Na6OSI2 in Fm-3m by DFT (r2SCAN) => EFG V_zz (Na) -3.67 ×10²¹ V/m², η of the EFG at Na 0.00, abs(C_Q) for Na 9.23 MHz, highest Na NQR frequency 4.61 MHz, EFG V_zz (O) 0.00 ×10²¹ V/m², EFG V_zz (S) 0.00 ×10²¹ V/m²
LaY2ScTe4 in P2/m by r2SCAN+rVV10 => EFG V_zz (La) 0.34 ×10²¹ V/m², η of the EFG at La 0.89, abs(C_Q) for La 1.71 MHz, highest La NQR frequency 0.335 MHz, EFG V_zz (Sc) -0.22 ×10²¹ V/m², η of the EFG at Sc 0.02
KCdPuTe3 in Cmcm by r2SCAN+rVV10 => EFG V_zz (K) 0.33 ×10²¹ V/m², η of the EFG at K 0.88, abs(C_Q) for K 0.480 MHz, highest K NQR frequency 0.269 MHz, EFG V_zz (Cd) -5.15 ×10²¹ V/m², η of the EFG at Cd 0.50
BaAu2SiSe3S in P1 by r2SCAN+rVV10 => EFG V_zz (S) -10.6 ×10²¹ V/m², η of the EFG at S 0.79, abs(C_Q) for S 17.7 MHz, highest S NQR frequency 9.75 MHz
Th6Mn23 in Fm-3m by DFT (r2SCAN) => EFG V_zz (Th) 24.2 ×10²¹ V/m², η of the EFG at Th 0.00, abs(C_Q) for Th 1818 MHz, highest Th NQR frequency 545 MHz
SrLaPt8B2 in P6/mmm by DFT (r2SCAN) => EFG V_zz (Sr) 9.93 ×10²¹ V/m², η of the EFG at Sr 0.00, abs(C_Q) for Sr 73.2 MHz, highest Sr NQR frequency 12.2 MHz, EFG V_zz (La) 16.5 ×10²¹ V/m², η of the EFG at La 0.00
C6H6NBr in P21/m by r2SCAN+rVV10 => EFG V_zz (N) -9.43 ×10²¹ V/m², η of the EFG at N 0.17, abs(C_Q) for N 4.66 MHz, highest N NQR frequency 3.70 MHz, EFG V_zz (Br) 70.1 ×10²¹ V/m², η of the EFG at Br 0.09
BaZnSn in P63/mmc by DFT (r2SCAN) => EFG V_zz (Ba) -2.32 ×10²¹ V/m², η of the EFG at Ba 0.00, abs(C_Q) for Ba 13.2 MHz, highest Ba NQR frequency 6.62 MHz, EFG V_zz (Zn) 9.74 ×10²¹ V/m², η of the EFG at Zn 0.00
Ti6Rh5Ge in Immm by DFT (r2SCAN) => EFG V_zz (Ge) -6.68 ×10²¹ V/m², η of the EFG at Ge 0.08, abs(C_Q) for Ge 31.7 MHz, highest Ge NQR frequency 5.28 MHz
Ca2Pd2Bi3 in C2/m by r2SCAN+rVV10 => EFG V_zz (Ca) 1.47 ×10²¹ V/m², η of the EFG at Ca 0.57, abs(C_Q) for Ca 1.45 MHz, highest Ca NQR frequency 0.300 MHz, EFG V_zz (Pd) 2.03 ×10²¹ V/m², η of the EFG at Pd 0.95
NiBiAs in P21/c by DFT (r2SCAN) => EFG V_zz (Ni) 1.47 ×10²¹ V/m², η of the EFG at Ni 0.82, abs(C_Q) for Ni 5.75 MHz, highest Ni NQR frequency 3.18 MHz, EFG V_zz (Bi) -18.2 ×10²¹ V/m², η of the EFG at Bi 0.40
CoSnF4 in P-1 by r2SCAN+U => EFG V_zz (Sn) -18.7 ×10²¹ V/m², η of the EFG at Sn 0.27
Ca2Ag3In2 in C2/m by DFT (r2SCAN) => EFG V_zz (Ca) -0.40 ×10²¹ V/m², η of the EFG at Ca 0.80, abs(C_Q) for Ca 0.390 MHz, highest Ca NQR frequency 0.078 MHz, EFG V_zz (In) -6.80 ×10²¹ V/m², η of the EFG at In 0.46
Tl3Nd2YTe6 in C2/m by r2SCAN+rVV10 => EFG V_zz (Y) -0.79 ×10²¹ V/m², η of the EFG at Y 0.46
HfPd2Zn in P4/mmm by DFT (r2SCAN) => EFG V_zz (Hf) 2.55 ×10²¹ V/m², η of the EFG at Hf 0.00, abs(C_Q) for Hf 208 MHz, highest Hf NQR frequency 44.6 MHz, EFG V_zz (Pd) -2.99 ×10²¹ V/m², η of the EFG at Pd 0.00
Ba2GaO3F in P4/nmm by DFT (r2SCAN) => EFG V_zz (Ga) 1.12 ×10²¹ V/m², η of the EFG at Ga 0.00, abs(C_Q) for Ga 4.62 MHz, highest Ga NQR frequency 2.31 MHz, EFG V_zz (F) -0.41 ×10²¹ V/m², η of the EFG at F 0.00
RuV4S8 in P63/mmc by DFT (r2SCAN) => EFG V_zz (Ru) 8.84 ×10²¹ V/m², η of the EFG at Ru 0.04, abs(C_Q) for Ru 98.3 MHz, highest Ru NQR frequency 29.5 MHz
Ca2Pt7AlP3 in I-4m2 by DFT (r2SCAN) => EFG V_zz (Ca) -0.58 ×10²¹ V/m², η of the EFG at Ca 0.26, abs(C_Q) for Ca 0.575 MHz, highest Ca NQR frequency 0.122 MHz, EFG V_zz (Al) 0.00 ×10²¹ V/m²
Ta7Mo in C2/m by DFT (r2SCAN) => EFG V_zz (Mo) -2.23 ×10²¹ V/m², η of the EFG at Mo 0.61, abs(C_Q) for Mo 1.19 MHz, highest Mo NQR frequency 0.335 MHz
Ca12AuZn6 in Im-3 by DFT (r2SCAN) => EFG V_zz (Au) 0.00 ×10²¹ V/m²
La5CdSi2 in I4/mcm by DFT (r2SCAN) => EFG V_zz (Cd) -0.63 ×10²¹ V/m², η of the EFG at Cd 0.00, EFG V_zz (Si) 2.57 ×10²¹ V/m², η of the EFG at Si 0.19
Ca2TiO4 in Pnma by DFT (r2SCAN) => EFG V_zz (Ti) -6.06 ×10²¹ V/m², η of the EFG at Ti 0.34, abs(C_Q) for Ti 36.2 MHz, highest Ti NQR frequency 7.67 MHz
PbScPuO6 in P-31c by r2SCAN+U => EFG V_zz (O) 4.84 ×10²¹ V/m², η of the EFG at O 0.41, abs(C_Q) for O 3.00 MHz, highest O NQR frequency 0.872 MHz
LaZrIr2Al in I-4m2 by DFT (r2SCAN) => EFG V_zz (La) 10.6 ×10²¹ V/m², η of the EFG at La 0.00, abs(C_Q) for La 53.0 MHz, highest La NQR frequency 11.4 MHz, EFG V_zz (Zr) 6.18 ×10²¹ V/m², η of the EFG at Zr 0.00
Y4PTeSe2 in P2/m by r2SCAN+rVV10 => EFG V_zz (P) 0.27 ×10²¹ V/m², η of the EFG at P 0.21, EFG V_zz (Te) 2.84 ×10²¹ V/m², η of the EFG at Te 0.13
Ca(SCN)2·4H2O in P3221 by r2SCAN+rVV10 => EFG V_zz (N) -4.69 ×10²¹ V/m², η of the EFG at N 0.11, abs(C_Q) for N 2.32 MHz, highest N NQR frequency 1.80 MHz, EFG V_zz (S) 21.8 ×10²¹ V/m², η of the EFG at S 0.04
CaNi2P2 in P4/nmm by DFT (r2SCAN) => EFG V_zz (Ca) 0.49 ×10²¹ V/m², η of the EFG at Ca 0.00, abs(C_Q) for Ca 0.486 MHz, highest Ca NQR frequency 0.104 MHz
Y2Zr3Ir2 in C2/m by DFT (r2SCAN) => EFG V_zz (Y) 6.53 ×10²¹ V/m², η of the EFG at Y 0.28
Hf4Co2AsP in Pm by DFT (r2SCAN) => EFG V_zz (As) 1.53 ×10²¹ V/m², η of the EFG at As 0.31, abs(C_Q) for As 11.5 MHz, highest As NQR frequency 5.84 MHz, EFG V_zz (P) 0.30 ×10²¹ V/m², η of the EFG at P 0.36
Nb2CoZn3 in P63/mmc by DFT (r2SCAN) => EFG V_zz (Nb) 2.40 ×10²¹ V/m², η of the EFG at Nb 0.00, abs(C_Q) for Nb 18.6 MHz, highest Nb NQR frequency 3.10 MHz, EFG V_zz (Co) 3.06 ×10²¹ V/m², η of the EFG at Co 0.00
VCr2Mn in I4/mmm by DFT (r2SCAN) => EFG V_zz (V) -0.26 ×10²¹ V/m², η of the EFG at V 0.00, abs(C_Q) for V 0.326 MHz, highest V NQR frequency 0.070 MHz, EFG V_zz (Mn) -1.72 ×10²¹ V/m², η of the EFG at Mn 0.00
LiCaAlH6 in P-31c by DFT (r2SCAN) => EFG V_zz (H) 0.66 ×10²¹ V/m², η of the EFG at H 0.60, abs(C_Q) for H 0.046 MHz, highest H NQR frequency 0.041 MHz